Compound; Space group; System; Method; Result
rhombohedral ordered Hg0.5Zn0.5Te; #160; -; MS-B86bl; heat of formation -0.31 eV per atom
Ba2GeSe4; Ama2; -1.6% biaxial strain in the (001) plane; PET-OMAD-S (machine-learned potential); "E(ε) − E(0) 1.862 meV atom⁻¹; mean in-plane normal stress in the tension-positive convention -0.604 GPa"